Computed values

Crystal & Symmetry & Method & Remark & E_mix (ref. Li4Ag3 and Zn4Ag3, both I4/mmm) [meV per atom] \\
\hline
Li3Zn5Ag6 & Amm2, no. 38 & WC & doubtful: it includes the strain energy of another functional's geometry & -48.58 \\